{"compound": "amorphous 59.9HfO₂–27.1SiO₂–13Al₂O₃ (mol%)", "method": "r²SCAN+rVV10", "remark": "a learned potential made the glass", "volumetric mass density [g/cm³]": 6.421, "Young's modulus of elasticity [GPa]": 120.133, "average cation coordination": 5.320, "average bond length d_avg [Å]": 1.962, "ΔEf [eV/atom]": -3.396}
{"compound": "amorphous 34.2Al₂O₃–33.6SiO₂–32.2ZrO₂ (mol%)", "method": "r²SCAN+rVV10", "remark": "a learned potential made the glass", "density d [g/cm³]": 3.52}
{"compound": "amorphous 77.3Al₂O₃–18.2SiO₂–4.5Ta₂O₅ (mol%)", "method": "r²SCAN+rVV10", "remark": "a learned potential made the glass", "volumetric mass density [g/cm³]": 3.487, "Young's modulus of elasticity [GPa]": 135.566, "average cation coordination": 4.615, "average bond length d_avg [Å]": 1.806, "ΔEf [eV/atom]": -3.172}
{"compound": "amorphous 52La₂O₃–48Nb₂O₅ (mol%)", "method": "r²SCAN+rVV10", "remark": "a learned potential made the glass", "density d [g/cm³]": 5.53}
{"compound": "amorphous Zr50Si31Al19", "method": "DFT (r2SCAN)", "remark": "a learned potential made the glass", "density d [g/cm³]": 5.21}
{"compound": "a-Ge₂₈Si₁₀Se₆₂", "method": "r²SCAN+rVV10", "remark": "a learned potential made the glass", "volumetric mass density [g/cm³]": 4.128, "Young's modulus of elasticity [GPa]": 18.327, "average coordination number": 2.720, "average bond length d_avg [Å]": 2.371, "ΔEf [eV/atom]": -0.247}
{"compound": "amorphous 78.3SiO₂–15.9BaO–5.8B₂O₃ (mol%)", "method": "r²SCAN+rVV10", "remark": "a learned potential made the glass", "density d [g/cm³]": 2.81}
{"compound": "amorphous 36.1Al₂O₃–63.9ZrO₂ (mol%)", "method": "r²SCAN+rVV10", "remark": "a learned potential made the glass", "density d [g/cm³]": 4.56}
{"compound": "amorphous 49.4ZrO₂–35.6SiO₂–14.9Ta₂O₅ (mol%)", "method": "r²SCAN+rVV10", "remark": "a learned potential made the glass", "volumetric mass density [g/cm³]": 5.196, "Young's modulus of elasticity [GPa]": 97.864, "average cation coordination": 5.435, "average bond length d_avg [Å]": 1.968, "ΔEf [eV/atom]": -3.241}
{"compound": "amorphous Hf78Y22 oxynitride with 47% N", "method": "r²SCAN+rVV10", "remark": "a learned potential made the glass", "density d [g/cm³]": 8.78}
{"compound": "a-Si₀.₅₂Al₀.₄₈O₁.₂₈N₀.₃₂", "method": "r²SCAN+rVV10", "remark": "a learned potential made the glass", "density d [g/cm³]": 2.79}
{"compound": "amorphous 57Bi₂O₃–18.4Ta₂O₅–24.6ZrO₂ (mol%)", "method": "r²SCAN+rVV10", "remark": "a learned potential made the glass", "volumetric mass density [g/cm³]": 8.148, "Young's modulus of elasticity [GPa]": 63.246, "average cation coordination": 5.693, "average bond length d_avg [Å]": 2.211, "ΔEf [eV/atom]": -2.133}
{"compound": "amorphous Hf72Si28 oxynitride with 50% N", "method": "r²SCAN+rVV10", "remark": "a learned potential made the glass", "density d [g/cm³]": 8.16}
{"compound": "a-Ga₂₆Sb₂₀Te₅₄", "method": "r²SCAN+rVV10", "remark": "a learned potential made the glass", "density d [g/cm³]": 5.54}
{"compound": "a-In₁₆Ge₆Te₆₁Se₁₇", "method": "r²SCAN+rVV10", "remark": "a learned potential made the glass", "volumetric mass density [g/cm³]": 5.572, "Young's modulus of elasticity [GPa]": 22.022, "average coordination number": 2.873, "average bond length d_avg [Å]": 2.759, "ΔEf [eV/atom]": -0.137}
{"compound": "amorphous Ta67Ge20Nb13 oxide", "method": "r²SCAN+rVV10", "remark": "a learned potential made the glass", "volumetric mass density [g/cm³]": 6.429, "Young's modulus of elasticity [GPa]": 86.576, "average cation coordination": 5.339, "average bond length d_avg [Å]": 1.921, "ΔEf [eV/atom]": -2.765}